Ir(001) on Cu2O(111) (cuprite structure) | r2SCAN+rVV10 | vertical distance across the interface 1.76 Å
AlInP2 (100) (P-4m2) [zincblende (110)] with a holmium (10-10) (P6_3/mmc) overlayer | r2SCAN+rVV10 with HSE06 band edges (remark: this method failed a lab check: a barrier's change between two metals on one substrate; 4f levels left out) | barrier height ΦBn 1.01 eV | barrier height ΦBp 1.17 eV
beryllium–4H-SiC (000-1) interface | r2SCAN with HSE06 band edges (remark: this method failed its lab check) | barrier height ΦBn 2.58 eV | barrier height ΦBp 0.56 eV
VGe2 on diamond(111) | r2SCAN with HSE06 band edges (remark: this method failed its lab check) | barrier height ΦBn 3.82 eV | barrier height ΦBp 1.48 eV